Simulation summary

Within DD-r²SCANH, Ti₃SiO₈ (space group P4̄3m) is found to have a theoretical band gap of 3.86 eV.